| compound | space group | case | theory | remark | result |
|---|---|---|---|---|---|
| trigonal Al₁₀TiW | P312 | - | r2SCAN | - | density 4.480 g/cm³; mean distance to the nearest neighbour 2.757 Å; lattice constant a 4.897 Å; lattice constant c 8.953 Å; mean distance from the Ti site to its 12 nearest neighbours 2.808 Å |
| tetragonal Cl₄CuSr | I4/mcm | - | TASK | not the ground state | magnetic moment 0.2 μB per atom |
| tetragonal Ca₂LiNTe | P4/mmm | - | PBEsol+D3 | - | computed band gap 0.2 eV |
| orthorhombic AgNi₂PdSn₂ | Cmmm | ε_biax = +1.6% in the (100) plane | HSE12s | - | computed band gap 0.0 eV |
| ScZr2Al | I4/mmm | - | TM | - | volume 21 Å³ per atom |
| tetragonal Cu₂HgPbS₄ | I4̄2m | at 4 GPa | SevenNet-0 (machine-learned potential) | - | volume 22 Å³ per atom |
| RbAlS2 | Ama2 | - | WC | - | formation energy -1.3 eV per atom |
| monoclinic Ag₄Bi₃InSb₄ | Pm | - | AM05 | - | volume 24 Å³ per atom |